Calculated properties

formula  space group  theory  isotropic shear modulus μ (Hill approximation) [GPa]  Young's modulus (Voigt–Reuss–Hill average) [GPa]  C11 [GPa]  C12 [GPa]  C13 [GPa]  C33 [GPa]
CoAuSn2  P-3m1  PET-OMat-S (machine-learned potential)  37.26  98.75  132.2  76.50  65.13  172.4